DFT-LDA predicts that the point defect Ir(In) in chalcopyrite copper indium diselenide (1 of 8 replaced) (remark: doubtful: it includes the strain energy of another functional's geometry) has a substitutional energy of 3.26 eV.

rev-vdW-DF2 predicts that Ti3TaAl2C2 (space group #156) has a DOS within ~0.4 eV of EF of 0.380 states/eV per atom.

SevenNet-0 (machine-learned potential) predicts that the point defect Ti(W) in ordered W0.5Mo2.5Al (space group #115) (1 of 4 replaced) has a substitutional energy of -0.84 eV.

SevenNet-0 (machine-learned potential) gives FeIr2Co4 (space group #38) a polycrystalline transverse sound velocity of 2.159 km/s and a Debye temperature derived from elastic moduli of 316.1 K.